DFT results

Formula  Symmetry  Case  Functional  Remark  Surface energy [J/m2]
SrAc2O4  I-42d  (301) surface  r2SCAN  -  0.98
(112)-oriented Ti2NbGaH surface  #123  -  PBEsol  -  2.21
(0001)-oriented Na2LuO2 surface  #164  -  r2SCAN+rVV10  -  0.46
(111)-oriented AcOF surface  #216  -  r2SCAN  may be polar  0.99
(001)-oriented ScGeTe surface  #129  -  r2SCAN  -  0.23
(100)-oriented Zr3Zn2AlN surface  #227  -  r2SCAN  -  1.96
(11-28)-oriented LiZrSe2 surface  #194  -  r2SCAN  -  0.77
YGe3  Cmcm  (111) surface  r2SCAN+rVV10  -  1.18
(0001)-oriented Rb2Na2Sn2Sb2BrCl surface  #160  -  r2SCAN+rVV10  may be polar  0.42
(11-20)-oriented LiPbAt3 surface  #156  -  r2SCAN+rVV10  -  0.26
(211)-oriented SrCaNi2H6 surface  #225  NM calculation  r2SCAN  -  0.82
Nd2SbO  P4/nmm  (001) surface  r2SCAN  -  0.67
Bi2Ti2O7  Fd-3m  (331) surface  r2SCAN  perhaps lowered by a distortion  0.76
(11-1)-oriented Cu2Nb4O11 surface  #9  -  r2SCAN+U  -  0.91
(101)-oriented CsWOF6 surface  #8  -  r2SCAN+rVV10  -  0.26
PbTa2O6  Pm  (10-2) surface  r2SCAN  -  0.98
(001)-oriented SrV2O6 surface  #62  -  r2SCAN  -  0.54
TiWO4  C2/m  (31-1) surface  r2SCAN+rVV10  perhaps lowered by a distortion  1.68
(102)-oriented Li3Pb2Lu3Te8 surface  #10  -  r2SCAN+rVV10  -  0.45
(103)-oriented Na7SrMgPd surface  #99  -  r2SCAN  -  0.31
K3Pb5ThF17  P1  (010) surface  r2SCAN  -  0.35
Cu2ZnSiS4  Pc  (011) surface  r2SCAN  -  0.40
(120)-oriented Cs2RbBiTe3 surface  #62  -  r2SCAN+rVV10  perhaps lowered by a distortion  0.24
(100)-oriented pyrite-type MgTe2 surface  #205  -  r2SCAN  -  0.28
(10-10)-oriented Mo4N3H surface  #194  -  PBEsol  -  2.47
(213)-oriented ScTi2Ru3 surface  #123  -  r2SCAN  -  2.69
(110)-oriented Li3Sr3La5O12 surface  #6  -  r2SCAN  -  0.93
(011)-oriented In2HfO5 surface  #62  -  r2SCAN  -  1.02
(20-1)-oriented Y4CoSc3W4O24 surface  #9  NM calculation  r2SCAN+rVV10  may be polar  1.71
AgCuHgSnTe4  I-4  (101) surface  r2SCAN+rVV10  -  0.42
(114)-oriented MoB surface  #141  -  r2SCAN  -  3.06
CsRbMgCd2Te4  Pbam  (001) surface  r2SCAN+rVV10  -  0.27